transition-state theory on r²SCAN+rVV10 predicts that the reaction OH* + ethanedithiol → C2H5S2* + H2O (ethanedithiol = 1,2-ethanedithiol) on amorphous Al2O3 with 7.2×10¹⁴ OH/cm² (1.11 nm² cell, gas at 10 Pa) (remark: this method missed its lab check on sticking probabilities; one patch of a glass that a learned potential made; the slab has a lower form) has an Arrhenius activation energy for reaction from the adsorbed state (250 °C) of 0.53 eV, a log10(A / s⁻¹) for the reaction from the adsorbed state at 250 °C of 11.4, a log10 of the first-order rate constant for reaction of the adsorbed species, in s⁻¹, at 250 °C of 6.3, a log10 kr (reverse reaction, kr in s⁻¹) at 250 °C of 10.6 and a log10 of the probability of reaction per gas-surface collision at 250 °C of -2.6. HSE06 (relaxed in HSE06) gives an O vacancy in amorphous In-Ga-Zn oxide (In:Ga:Zn = 1:4:1) (mean over samples) (remark: a learned potential made the glass; not checked against measurements) a long-range Em from the lowest-energy site in the +2 charge state of 1.54 eV. r²SCAN with HSE06 band edges + a polaron self-interaction correction predicts that interstitial Ti in B-Nb2O5 [C2/c] (remark: a lower state may be missing) has a ZPL energy for hole capture by the +3 charge state of 3.15 eV, a Franck–Condon relaxation energy on hole trapping by the +3 charge state of 1.04 eV, an avg. phonon energy (h⁺ capture at q = +3) of 72 meV, a lower bound on the Huang–Rhys factor S for hole capture in charge state +3 of 14.4, a ΔEb (classical, nonradiative hole capture, q = +3) of 1.08 eV and a PL FWHM (300 K, hole capture, initial charge +3) of 0.68 eV. RPBE//rev-vdW-DF2 gives CH3C(CH2)NH2* → CH3C(CH2)NH* + H* on the Si-terminated NiSi2(111) surface (remark: not checked against measurements) a reaction energy with each species adsorbed separately of -0.25 eV. HSE06 ΔSCF on r²SCAN+rVV10 geometries gives a Si atom (in C4H11O3Si; bonded to 3 O, and to O of the surface) of the adsorbed product of the step O-Si(OEt)3* + H2O → O-Si(OH)(OEt)2* + EtOH (earlier: Si(OEt)4 binds at O-H and loses OEt as EtOH) on a-SiO2 with OH coverage of 4.1 nm⁻² (coverage 0.69 per nm²) (remark: its lab check passed, but had no case like this; one small patch, and a learned potential made the glass; the surface is metastable, as it has a lower form; the product may have lower forms) a BE(Si 2p3/2) relative to E_vac of the surface prior to adsorption (single-line experimental calibration) of 108.21 eV and a Si 2p3/2 relative binding energy (substrate line set to zero) of -0.70 eV. r²SCAN-D4//PBE0-D3(BJ) gives the gas-phase reaction Mo(O)H4 → Mo(O)H3 + H (remark: not checked against measurements; a structure keeps a stray imaginary mode) a BDE at 298 K of 259.3 kJ mol⁻¹. r²SCAN+rVV10 predicts that the reaction Ga(CH3)3(g) → Ga(CH3)2* + CH3* (dissociative adsorption) at the two atoms of one dimer (bare Ge and bare Ge) on otherwise H-covered Ge(001)-2×1 (2.56 nm² cell) has a Ga–Ge distance for the bond formed in the reaction, in the product of 2.43 Å and a C–Ge distance for the bond formed in the reaction, in the product of 1.97 Å. optB88-vdW//rev-vdW-DF2 predicts that the reaction Ti(NH2)(HI)I2* → Ti(NH2)I2* + HI* on N/Ti-terminated TiN(100) (remark: this method puts whole depositions too far uphill; a bond is so stretched that an adsorbate may be little more than its pieces) has a reaction energy with each species adsorbed separately of 0.12 eV. HSE06 on r²SCAN geometries gives an In atom (neighbours O at 2.06, 2.07, 2.17 and 2.21 Å; nearest metal In at 2.93 Å; 1.86 Å from the defect) with the most spin in its sphere at an O vacancy (charge +1; the missing O was bonded to 2 In and 1 Zn; nearest metals In at 1.9 Å, In at 1.9 Å, Zn at 2.9 Å, Zn at 3.4 Å and Ga at 3.6 Å) in amorphous-phase InGaZnO4 (remark: a learned potential made the glass; this form is never the stable one in HSE06) a Ns↑ − Ns↓ in the atom's PAW sphere of 0.087 electrons, a spin-up minus spin-down p occupancy of the atom's PAW sphere of 0.080 electrons and a d-orbital spin population in the atom's PAW sphere of 0.016 electrons. r²SCAN+rVV10 predicts that polar orthorhombic HfO2 containing Sn on 6.25% of cation sites and uncompensated V_O on 1.56% of O sites (stress-free, one quasi-random Hf30Sn2O63 cell, uniform polarization reversal through the tetragonal structure) (remark: the tetragonal structure is distorted) has a VTS per cation of 33.40 Å^3 and a theoretical band gap (at the transition state) of 3.44 eV. rev-vdW-DF2 gives AlMo3 (100) [Pm-3n] (outer planes as cut: Mo/AlMo2/Mo/AlMo2 at depths of 0.0/1.2/2.5/3.7 Å) (remark: not checked against measurements) a work function Φ of 4.33 eV. harmonic transition-state theory on r²SCAN+rVV10//rev-vdW-DF2 predicts that WO2Cl(ads) → WOCl(ads) + O(ads) on Si-terminated tetragonal WSi2(112) (remark: the same calculation in rev-vdW-DF2 missed its lab check on barriers; the surface itself rearranges; the saddle has no imaginary mode on a rigid slab) has a log₁₀(k_−1/s⁻¹), reverse step, per site with θ = 1 for each reacting adsorbate, T = 300 °C of 0.6. r2SCAN meta-GGA predicts that substitutional Rh on the Si site at the Lomer dislocation core in Si [Fd-3m] (Burgers vector 1/2⟨110⟩, line along ⟨110⟩, glide plane (001), core structure: 5/7 ring, one defect per 15.4 Å of line) (remark: this method missed its lab check; the crystal between the cell's cores is strongly sheared) has a defect–dislocation binding energy at EF = EV + 0.21 eV, positive for attraction of 0.50 eV and a defect–dislocation binding energy at EF = EV + 0.54 eV, positive for attraction of 1.05 eV. LAK on r²SCAN geometries gives a Zn atom (bonded to 4 O at 1.88 to 2.10 Å) in amorphous In-Ga-Zn-O (In:Ga:Zn = 2:2:1) (defect-free, quenched sample 3) (remark: such values missed their lab check; a learned potential made the glass) an electric quadrupole interaction constant C_Q(⁶⁷Zn) of -20.8 MHz. DFT (PBEsol) gives the band of the Ge-H stretch of GeH bonded to Ge and two Si (one mode per cell) at the reacting site after the step Si-H* + MoO2Cl2 → Si-MoO2Cl* + HCl on (2×1)-reconstructed Si0.5Ge0.5(100) surface with each dimer atom capped by a single H (1.2 nm² cell) (remark: not checked against measurements; one random arrangement of the alloy; the product may have lower forms) an infrared intensity per cell for polarization perpendicular to the surface of 6.6 km/mol. harmonic transition-state theory on optB88-vdW//rev-vdW-DF2 gives the Langmuir-Hinshelwood step hfac* + CH3CH2OH* → Hhfac* + CH3CH2O* on Cu(111) (Hhfac: hexafluoroacetylacetone (enol), hfac: hexafluoroacetylacetonate) (remark: the same calculation in rev-vdW-DF2 missed its lab check on barriers) a log₁₀(k_−1/s⁻¹), reverse step, per site with θ = 1 for each reacting adsorbate, T = 300 °C of 10.3. ωB97M-V/SMD//B3LYP-D4 with no outer waters predicts that the aqueous equilibrium [Ni(H2O)6]²⁺ + C6H5O⁻ ⇌ [Ni(C6H5O)(H2O)5]⁺ + H2O (ligand, in any protonation state: phenolate) (remark: this method missed its lab check; the method's mean absolute error on like measurements is 8.1 log units) has a log stability constant (log₁₀ K) at 25 °C of 8.1 and a standard reaction free energy ΔG° at 25 °C of -46.3 kJ mol⁻¹. HSE06 hybrid DFT gives Cl on O's site in amorphous In-Ga-Zn oxide (In:Ga:Zn = 1:3:6) (at an O site originally bonded to Ga at 1.83 Å, Zn at 1.94 Å, Zn at 1.94 Å, Zn at 2.40 Å, Fermi level at the conduction band minimum, against ½Cl2 and ½O2) (remark: a learned potential made the glass; not checked against measurements; one site in one model; includes a lasting rearrangement of the glass) a formation energy in charge state -1 of 3.75 eV. ωB97X-D3(BJ) gives the gas-phase addition Nb((CH3)3CN)(N(CH3)2)3 + HCl → Nb((CH3)3CNH)(N(CH3)2)3Cl a molar reaction entropy ΔrS at T = 298 K and p = 1 bar of -151.3 J/(mol K) and a ΣZPE(products) − ΣZPE(reactants) of 20.0 kJ mol⁻¹. ωB97X-D3(BJ) predicts that gaseous W(CO)(N2) (name: carbonyl(dinitrogen)tungsten) (remark: a ground state's spin is unsure) has a stockholder (Hirshfeld) charge on W of 0.12 e, a Hirshfeld charge on the CO ligand of -0.15 e, a Hirshfeld charge on the dinitrogen ligand of 0.03 e, a Hirshfeld spin density on W of 3.73, a Hirshfeld spin on the bound CO of 0.05 and a Hirshfeld spin population on the dinitrogen ligand of 0.23. rev-vdW-DF2 predicts that Ti(C2H5)F3/Al3Ti(110) (Al-terminated) has a net charge of the adsorbed species by Bader analysis of -1.95 e, a work function change upon adsorption at one adsorbate per 1.4 nm² of -0.09 eV and a highest-frequency harmonic mode of the adsorbate of 3002 cm⁻¹. rev-vdW-DF2 predicts that an adlayer of atomic N on Si-terminated C54-TiSi2(111) (1.36 nm² cell) (remark: not checked against measurements) has a mean energy of formation per adsorbate from N2(g) at 0.7 per nm² of -1.24 eV, a mean energy of formation per adsorbate from N2(g) at 2.2 per nm² of -1.34 eV and a mean energy of formation per adsorbate from N2(g) at 4.4 per nm² of -1.36 eV. ωB97M-V/SMD//B3LYP-D4 with 12 explicit outer waters and a learned potential's vibrations predicts that the aqueous conversion of [Cd(HO2)3(H2O)2]⁻ (trigonal bipyramidal, singlet, ligand bound by 3 O, protonated at O ×3) to [Cd(HO2)2(H2O2)(OH)(H2O)2]⁻ (octahedral, singlet, ligand bound by 2 O and 1 OH, protonated at O ×3 and coordinated O) (balanced by liquid water; ligand, in any protonation state: peroxide) (remark: not checked against measurements; unsure by about 10 kJ/mol) has a change in standard Gibbs free energy at 25 °C of 6.0 kJ mol⁻¹. transition-state theory on optB88-vdW//r²SCAN+rVV10 gives tricarbonyl(trimethylenemethane)ruthenium adsorbed on a full inhibitor layer of acetylacetone (enol) (bound by Hacac → C5H7O2* + ½ H2; 2.7 per nm²) on bare Co(0001) surface (1.47 nm² cell) (remark: not checked against measurements; with estimated vibrations) a log10 of the rate coefficient for molecular desorption in s⁻¹ at 150 °C of 11.4 and a log10 of the rate coefficient for molecular desorption in s⁻¹ at 250 °C of 12.6.